Calculated properties

Ag3Cu3Sn2 (space group Amm2), -0.5% strain applied along the [010] axis by DFT-PBE → density of states N(E) averaged over approximately E_F ± 0.4 eV 0.267 states/eV per atom, energy relative to the unstrained structure 0.097 meV per atom, uniaxial stress (tension positive) -0.314 GPa
2H-WTe2 (space group P63/mmc) by DFT (LDA) → C33 74.33 GPa, C44 32.28 GPa, isotropic Poisson ratio (VRH) 0.185